- Rb2TeAt6 [I4/m, no. 87]: DFT-PBEsol CBM effective mass 0.44 m₀
- intermetallic Au2Ag3 [Immm, no. 71]: DFT-PBEsol average volume per atom 16.7 Å³ per atom
- intermetallic AuCu5 (10-10) [P-62m, no. 189], d_slab = 15.6 Å: PET-MAD-S 1.6 (machine-learned potential) E_surf 1.65 J/m2
- CdNaSbS3 (110) [C2/c, no. 15], d_slab = 8.5 Å: SOGGA computed bandgap energy 0.48 eV
- Sn3Ge3STe5 [P1, no. 1], V_Sn× (next to 6 Te), 24-atom supercell, referenced to the pure elements: DFT-PBEsol defect formation energy 0.73 eV
- GaAl2P3 (gallium aluminum phosphide) [C222_1, no. 20]: DFT-PBEsol formation enthalpy -0.52 eV per atom
- Ru4Zn2SnGe (ruthenium zinc tin germanide) [P4/mmm, no. 123], Pb_Sn, substitution level 1/4: DFT-r2SCAN substitutional energy 1.51 eV
- CoNiSi2 (cobalt nickel silicide) [Pmc2_1, no. 26], (010)-oriented surface, d_slab = 17.3 Å: r2SCAN+rVV10 work function 4.21 eV
- Ba8Cu5AuZn2 [Fmm2]: DFT-PBEsol formation enthalpy -0.10 eV per atom
- ZrWC2 (zirconium tungsten carbide) [P3, no. 143]: DFT-HSE06 DOS within ~0.4 eV of EF 0.302 states/eV per atom
- intermetallic TiMo2Ga2 (100) [P4/mbm, no. 127], d_slab = 6.7 Å: r2SCAN+SOC DOS within ~0.2 eV of EF 0.811 states/eV per atom
- Pb4SnSSe4 [R3m], As substituting for S, 1 in 4: DFT-HSE06 (remark: doubtful) substitutional energy 1.43 eV